According to rVV10, a freestanding sheet of PbMn2Br6 (C2/m, no. 12) (1 layer) has a maximum site-projected spin moment of 4.521 μB.
At the PET-OMat-S (machine-learned potential) level, Ta substituting for Mn in Heusler MnCo2Si (Fm-3m) (1 in 8) shows an energy of substitution of 0.32 eV.
According to DFT-PBEsol, the (1 0 0) facet of Li2AcBS4 (I-42m, no. 121) (9.5 Å film) has a conduction band minimum below the vacuum level of 4.05 eV.
According to PET-OMAD-S (machine-learned potential), the (1 1 1) facet of Ir6Al2B (Fm-3m, no. 225) (18.1 Å film) has a surface energy of 2.18 J/m2.
At the DFT-HSE06 level, a neutral Sc-site vacancy in Sc3InS (Pm-3m, no. 221) (40-atom cell, from the pure elements) (remark: doubtful: it includes the strain energy of another functional's geometry) shows a formation energy of 0.93 eV.
At the PET-OMat-S (machine-learned potential) level, neutral antisite P on the Sb sublattice in ordered In0.25Ga0.75P0.5Sb0.5 (P-4m2, no. 115) (32-atom cell, from the pure elements) shows a formation energy of -0.42 eV.
At the DFT-HSE06 level, Bi substituting for Te (site 4 of 4) in Cd5HgS2Te4 (P3m1, no. 156) (1 in 12) (remark: doubtful: a missing or small moment may come from starting with too little spin, or none) shows a total magnetic moment per cell of 0.000 μB and a maximum site-projected spin moment of 0.000 μB.
At the r²SCAN+rVV10 level, neutral antisite Cr on the Ti sublattice in Cr2TiHf2N5 (R-3m, no. 166) (40-atom cell) shows a DOS near EF (about ±0.4 eV) of 0.294 states/eV per atom, a spin polarization around the Fermi energy of -3.65 % and a maximum site-projected spin moment of 2.506 μB.
According to DFT-HSE06, a neutral native Ga interstitial in Ba2Pd6GaAs (R-3m, no. 166) (30-atom cell, from the pure elements) (remark: doubtful: it includes the strain energy of another functional's geometry) has a formation energy of 0.76 eV.
According to MS0, CdHg11S12 (Pm, no. 6) (remark: doubtful: it includes the strain energy of another functional's geometry) has a formation energy per atom of -0.18 eV per atom.
At the HISS level, the (0 0 1) facet of ScVSb (Pnma, no. 62) (12.6 Å film) shows a vacuum work function of 3.57 eV.
According to DFT-r2SCAN, Li substituting for Au in Au2Cu13 (P-1) (1 in 4) has an energy of substitution of -0.18 eV.